Ag6CrO8Si (space group I4_1/amd) was studied in DFT-r2SCAN, where its PDOS(E_F) of silver 4d orbitals per eV per atom of Ag equals 0.038, its PDOS(E_F) of chromium 3d orbitals per eV per atom of Cr equals 0.014, its PDOS(E_F) of silicon 3p orbitals per eV per atom of Si equals 0.00 and its PDOS(E_F) of oxygen 2p orbitals per eV per atom of O equals 0.029.

Within DFT-r2SCAN, C4Nb2Sc3 (space group C2/m) is found to have a PDOS(E_F) of scandium 3d orbitals per eV per atom of Sc of 0.42, a PDOS(E_F) of niobium 4d orbitals per eV per atom of Nb of 0.72 and a PDOS(E_F) of carbon 2p orbitals per eV per atom of C of 0.12.

Within DFT-r2SCAN, LaNiAgP2 (space group P4/nmm) is found to have a PDOS(E_F) of lanthanum 5d orbitals per eV per atom of La of 0.11, a PDOS(E_F) of lanthanum 4f orbitals per eV per atom of La of 0.078, a PDOS(E_F) of nickel 3d orbitals per eV per atom of Ni of 0.53, a PDOS(E_F) of silver 4d orbitals per eV per atom of Ag of 0.028 and a PDOS(E_F) of phosphorus 3p orbitals per eV per atom of P of 0.22.

Within DFT-r2SCAN, Sc2Pt2Al (space group C2/c) is found to have a PDOS(E_F) of scandium 3d orbitals per eV per atom of Sc of 0.79, a PDOS(E_F) of platinum 5d orbitals per eV per atom of Pt of 0.15 and a PDOS(E_F) of aluminum 3p orbitals per eV per atom of Al of 0.52.

Within r2SCAN+rVV10, BiLa4Sb2Se (space group P2/m) is found to have a PDOS(E_F) of lanthanum 5d orbitals per eV per atom of La of 0.44, a PDOS(E_F) of lanthanum 4f orbitals per eV per atom of La of 0.069, a PDOS(E_F) of bismuth 6s orbitals per eV per atom of Bi of 0.001, a PDOS(E_F) of bismuth 6p orbitals per eV per atom of Bi of 0.083, a PDOS(E_F) of antimony 5s orbitals per eV per atom of Sb of 0.001 and a PDOS(E_F) of antimony 5p orbitals per eV per atom of Sb of 0.067.

Within DFT-r2SCAN, Al4Sc3Ti (space group P4/mmm) is found to have a PDOS(E_F) of scandium 3d orbitals per eV per atom of Sc of 0.47, a PDOS(E_F) of titanium 3d orbitals per eV per atom of Ti of 0.67 and a PDOS(E_F) of aluminum 3p orbitals per eV per atom of Al of 0.079.

Within DFT-r2SCAN, AgPt8Sr3 (space group R3m) is found to have a PDOS(E_F) of strontium 4d orbitals per eV per atom of Sr of 0.28, a PDOS(E_F) of platinum 5d orbitals per eV per atom of Pt of 0.57 and a PDOS(E_F) of silver 4d orbitals per eV per atom of Ag of 0.023.

Within DFT-r2SCAN, AsBaFRu (space group P4/nmm) is found to have a PDOS(E_F) of barium 5d orbitals per eV per atom of Ba of 0.073, a PDOS(E_F) of ruthenium 4d orbitals per eV per atom of Ru of 0.44, a PDOS(E_F) of arsenic 4s orbitals per eV per atom of As of 0.002, a PDOS(E_F) of arsenic 4p orbitals per eV per atom of As of 0.12 and a PDOS(E_F) of fluorine 2p orbitals per eV per atom of F of 0.003.

La2OSnSr (space group P4/mmm) was studied in r2SCAN+rVV10, where its PDOS(E_F) of strontium 4d orbitals per eV per atom of Sr equals 0.51, its PDOS(E_F) of lanthanum 5d orbitals per eV per atom of La equals 1.06, its PDOS(E_F) of lanthanum 4f orbitals per eV per atom of La equals 0.17, its PDOS(E_F) of tin 5s orbitals per eV per atom of Sn equals 0.013, its PDOS(E_F) of tin 5p orbitals per eV per atom of Sn equals 0.21 and its PDOS(E_F) of oxygen 2p orbitals per eV per atom of O equals 0.035.

LaPd5Sc4 (space group P4/mmm) was studied in DFT-r2SCAN, where its PDOS(E_F) of lanthanum 5d orbitals per eV per atom of La equals 0.87, its PDOS(E_F) of lanthanum 4f orbitals per eV per atom of La equals 0.079, its PDOS(E_F) of scandium 3d orbitals per eV per atom of Sc equals 0.57 and its PDOS(E_F) of palladium 4d orbitals per eV per atom of Pd equals 0.13.

C4PZr6 (space group Cmcm) was studied in DFT-r2SCAN, where its PDOS(E_F) of zirconium 4d orbitals per eV per atom of Zr equals 0.28, its PDOS(E_F) of carbon 2p orbitals per eV per atom of C equals 0.050 and its PDOS(E_F) of phosphorus 3p orbitals per eV per atom of P equals 0.032.

Within r2SCAN+rVV10, Ge6InTe8 (space group R-3) is found to have a PDOS(E_F) of indium 5s orbitals per eV per atom of In of 0.014, a PDOS(E_F) of indium 5p orbitals per eV per atom of In of 0.029, a PDOS(E_F) of germanium 4s orbitals per eV per atom of Ge of 0.19, a PDOS(E_F) of germanium 4p orbitals per eV per atom of Ge of 0.24, a PDOS(E_F) of tellurium 5s orbitals per eV per atom of Te of 0.015 and a PDOS(E_F) of tellurium 5p orbitals per eV per atom of Te of 0.57.